Calculated properties

pyrochroite H2MnO2 in P-3m1, sheet, 1 layer; HSE06 (remark: not the ground state); E$_{vac}$ − E$_{CBM}$: 1.42 eV